Calculated properties

According to r2SCAN+rVV10, a sheet of Bi2SSe2 has an ionization potential (IP) of 6.25 eV.
At the PBE+D3(BJ) level, a 2D sheet of BiSbSe2Te (two layers, turned 180°, Se over Te) shows an ionization potential (IP) of 5.30 eV.
According to DFT (LDA), a 2D sheet of GaInSe2 (two layers, turned 180°, Se over In) (remark: doubtful) has an ionization potential (IP) of 5.92 eV.
According to r2SCAN+rVV10, a 2D sheet of SSeW (remark: doubtful) has an ionization potential (IP) of 5.98 eV.
According to HSE06@PBE, a 2D sheet of gallium(II) sulfide (two layers, turned 180°, S over Ga) has an ionization potential (IP) of 6.49 eV.
According to rev-vdW-DF2, a 2D sheet of Ge2SbScSe5 (remark: doubtful) has an ionization potential (IP) of 5.10 eV.
At the PBE+D3(BJ) level, a 2D sheet of Sc2SeTe2 (remark: doubtful) shows an ionization potential (IP) of 5.31 eV.
According to DFT (LDA), a 2D sheet of SSeZr (two layers, turned 180°, S over Zr) (remark: doubtful) has an ionization potential (IP) of 6.00 eV.